1. Al$_5$Ni$_4$Ti (space group P4/mmm, no. 123), biaxially strained by -2% in the (001) plane: PBEsol volume 12.4 Å³/atom